Computed values

Mg3PN in Pm-3m
functional: r2SCAN+rVV10
energy of formation: -0.9 eV per atom

BaMnAs in P4/nmm, no. 129
functional: r2SCAN
energy of formation: -0.9 eV per atom

KTl in R3m, no. 160
functional: r2SCAN
energy of formation: -0.1 eV per atom
measured: KTl (Cmce): formation enthalpy -13.5 kcal/mol (298 K)

V5Si3 in P63/mcm
functional: r2SCAN
energy of formation: -0.6 eV per atom
measured: V5Si3 (I4/mcm): formation enthalpy -395 kJ/mol

manganese mononitride (MnN) in F-43m, no. 216
functional: r2SCAN
energy of formation: -0.4 eV per atom

Co2AlSi in Fm-3m, no. 225
functional: r2SCAN
energy of formation: -0.5 eV per atom

Hg3FeF6 in R32, no. 155
functional: r2SCAN+U
energy of formation: -1.7 eV per atom

LaIr2 in Fd-3m
functional: PBE
energy of formation: -0.7 eV per atom